DFT results

bare Cu(111), reaction Hf(OtBu)4 → Hf(OtBu)3* + OtBu* (Hf(OtBu)4 = tetrakis(tert-butoxo)hafnium) at a full inhibitor layer of butanethiol (bound by BuSH → C4H9S* + ½ H2; 6.1 per nm²), 1.48 nm² cell, gas at 10 Pa by transition-state theory on rev-vdW-DF2//r2SCAN+rVV10 (remark: not checked against measurements; a higher saddle may lie on the way; a product has no bond to the surface, and might desorb; a surface atom is drawn up, over an unknown barrier; an inhibitor lifts off the surface, over an unknown barrier; an unconfirmed saddle; includes a rearrangement of the surface; the inhibitors move aside, over an unknown barrier; with estimated vibrations) → log10(k_rev/s⁻¹) at 250 °C 10.4
clean Ru(0001), reaction Ru(C6H6)(chd) → C12H13Ru* + H* (by C-H scission; Ru(C6H6)(chd) = (benzene)(1,3-cyclohexadiene)ruthenium), 1.01 nm² supercell, gas pressure 10 Pa by transition-state theory on r2SCAN+rVV10 (remark: this method missed its lab check on sticking probabilities; crowded by its periodic images) → log10(k_rev/s⁻¹) at 250 °C 8.4, log10 of the reactive sticking probability at 250 °C 0.0
Cu2O(100) with 5.6 bridging OH/nm² (model of native copper oxide), reaction O-H* + MoOCl4 → O-MoOCl3* + HCl, 1.43 nm² supercell, gas pressure 10 Pa by transition-state theory on r2SCAN+rVV10 (remark: this method missed its lab check on sticking probabilities; a spin crossing wasn't calculated; with estimated vibrations) → log10(k_rev/s⁻¹) at 250 °C 11.8, log10 of the reactive sticking probability at 250 °C 0.0
amorphous Al2O3 with 7.2 OH/nm², reaction [CH3O3S]* + MoCl5 → Cl* + [CH3O3S]MoCl4 at a full inhibitor layer of methanesulfonic acid (bound by MeSO3H + OH* → CH3SO3* + H2O; 3.6 per nm²), 1.11 nm² supercell, gas pressure 10 Pa by transition-state theory on optB88-vdW//r2SCAN+rVV10 (remark: not checked against measurements; from a constrained structure, not a true saddle; in the adsorbed product the ligand only bridges to the surface; one patch of a glass that a learned potential made; the slab has a lower form; the true top may be higher; with estimated vibrations) → log10(k_rev/s⁻¹) at 400 °C 6.8
amorphous HfO2 with 6.7 OH/nm², reaction O-H* + Hf(NMe2)4 → O-Hf(NMe2)3* + HNMe2 (Hf(NMe2)4 = tetrakis(dimethylamido)hafnium) at a full inhibitor layer of butylphosphonic acid (bound by BuPO3H2 + OH* → PC4H10O3* + H2O; 3.3 per nm²), less one molecule per cell,, 1.19 nm² supercell, gas pressure 10 Pa by transition-state theory on HSE06-D3(BJ)//r2SCAN+rVV10 (remark: not checked against measurements; one patch of a glass that a learned potential made; other bonds change too; with estimated vibrations) → log10(k_rev/s⁻¹) at 250 °C -1.6
amorphous SiO2 with 4.1 OH per nm², reaction O-H* + SiH(NMe2)3 → O-SiH(NMe2)2* + HNMe2 (SiH(NMe2)3 = tris(dimethylamino)silane) at a full inhibitor layer of (dimethylamino)trimethylsilane (bound by SiMe3(NMe2) + H* → SiC3H9* + C2H7N; 2.8 per nm²), 1.45 nm² cell, gas at 10 Pa by transition-state theory on rev-vdW-DF2//r2SCAN+rVV10 (remark: not checked against measurements; a higher saddle may lie on the way; an unconfirmed saddle; one patch of a glass that a learned potential made; the by-product is still bonded; the slab has a lower form; with estimated vibrations) → log10(k_rev/s⁻¹) at 250 °C 8.2
bare C54-TiSi2(001), reaction MoCl5 → MoCl4* + Cl* at a full inhibitor layer of pyridine (bound by pyridine → C5H4N* + H*; 3.8 per nm²), less one molecule per cell,, 1.57 nm² cell, gas at 10 Pa by transition-state theory on r2SCAN+rVV10 (remark: not checked against measurements; other bonds change too; the inhibitors move aside, over an unknown barrier; the slab has a lower form; with estimated vibrations) → log10(k_rev/s⁻¹) at 400 °C -0.3
clean W(110), reaction [C4H10O3P]H* + Hf(MeCp)2Me(OMe) → [C4H10O3P]Hf(MeCp)2(OMe)* + CH4 (Hf(MeCp)2Me(OMe) = methoxo(methyl)bis(methylcyclopentadienyl)hafnium) at a full inhibitor layer of butylphosphonic acid (bound by BuPO3H2 → PC4H10O3* + ½ H2; 5.4 per nm²), less one molecule per cell,, 1.48 nm² supercell, gas pressure 10 Pa by transition-state theory on rev-vdW-DF2//r2SCAN+rVV10 (remark: not checked against measurements; a spectator ligand has slipped on or left its metal; the reference layer relaxed to a lower form; with estimated vibrations) → log10(k_rev/s⁻¹) at 250 °C 10.0
clean Mo(110), reaction SiH3(NiPr2) → SiH2(NiPr2)* + H* (SiH3(NiPr2) = (diisopropylamino)silane) at a full inhibitor layer of butanethiol (bound by BuSH → C4H9S* + ½ H2; 5.9 per nm²), less one molecule per cell,, 1.54 nm² supercell, gas pressure 10 Pa by transition-state theory on optB88-vdW//r2SCAN+rVV10 (remark: not checked against measurements; from a constrained structure, not a true saddle; other bonds change too; the top may be a constrained point on the way into the layer; with estimated vibrations) → log10(k_rev/s⁻¹) at 250 °C 3.6
clean TiN (100) facet, reaction RuCp2 → C10H9Ru* + H* (by C-H scission, on the surface's metal atoms; RuCp2 = bis(cyclopentadienyl)ruthenium) at a full inhibitor layer of trimethoxy(propyl)silane (bound by Si(nPr)(OMe)3 → SiC5H13O2* + CH3O*; 1.7 per nm²), less one molecule per cell,, 1.78 nm² supercell, gas pressure 10 Pa by transition-state theory on r2SCAN+rVV10 (remark: not checked against measurements; from a constrained structure, not a true saddle; other bonds change too; with estimated vibrations) → log10(k_rev/s⁻¹) at 250 °C 12.5
amorphous Si3N4 with surface densities of 4.3 NH2 and 4.3 NH per nm², reaction N-H* + Ru(EtCp)(dmpd) → N-Ru(EtCp)* + Hdmpd (Ru(EtCp)(dmpd) = (2,4-dimethylpentadienyl)(ethylcyclopentadienyl)ruthenium) at a full inhibitor layer of acetylacetone (enol) (bound by Hacac + NH2* → C5H7O2* + NH3; 3.4 per nm²), less one molecule per cell,, 1.16 nm² supercell, gas pressure 10 Pa by transition-state theory on r2SCAN+rVV10 (remark: not checked against measurements; a higher saddle may lie on the way; from a constrained structure, not a true saddle; its edge-sharing tetrahedra may be unusually reactive; one patch of a glass that a learned potential made; the constraint may raise the top; the slab has a lower form; with estimated vibrations) → log10(k_rev/s⁻¹) at 250 °C 12.9, log10 of the reactive sticking probability at 250 °C -25.1
4H-SiC(0001), with one H on each top Si atom, reaction Si-H* + MoOCl4 → Si-Cl* + MoHOCl3, 0.98 nm² cell, gas at 10 Pa by transition-state theory on optB88-vdW//r2SCAN+rVV10 (remark: r2SCAN+rVV10 missed its lab check on sticking probabilities; on the hexagonally stacked one of this polytype's two terraces; with estimated vibrations) → log10(k_rev/s⁻¹) at 250 °C -7.2, log10 of the reactive sticking probability at 250 °C -17.6
NH2/NH3-terminated AlN(0001), with NH2 on 3/4 and NH3 on 1/4 of the topmost Al atoms, reaction N-H* + MoOF4 → N-MoOF3* + HF, 1.00 nm² supercell, gas pressure 10 Pa by transition-state theory on r2SCAN+rVV10 (remark: this method missed its lab check on sticking probabilities; an unconfirmed saddle; other bonds change too; the polar slab has an unscreened field; the saddle may be that of another motion; with estimated vibrations) → log10(k_rev/s⁻¹) at 250 °C 3.3, log10 of the reactive sticking probability at 250 °C -1.4
OH-terminated a-MoO3 (4.1 OH/nm²) as a model for molybdenum native oxide, reaction OH* + Hacac → acac* + H2O (Hacac = acetylacetone (enol)), 1.46 nm² supercell, gas pressure 10 Pa by transition-state theory on HSE06-D3(BJ)//r2SCAN+rVV10 (remark: r2SCAN+rVV10 missed its lab check on sticking probabilities; one patch of a glass that a learned potential made) → log10(k_rev/s⁻¹) at 250 °C 12.8, log10 of the reactive sticking probability at 250 °C -1.2
amorphous Si2N2O with 1.7 NH2, 3.4 OH and 3.4 NH per nm², reaction O-H* + MoF6 → O-MoF5* + HF, 1.18 nm² cell, gas at 10 Pa by transition-state theory on optB88-vdW//r2SCAN+rVV10 (remark: r2SCAN+rVV10 missed its lab check on sticking probabilities; its edge-sharing tetrahedra may be unusually reactive; one patch of a glass that a learned potential made; the slab has a lower form) → log10(k_rev/s⁻¹) at 250 °C 3.6, log10 of the reactive sticking probability at 250 °C -1.7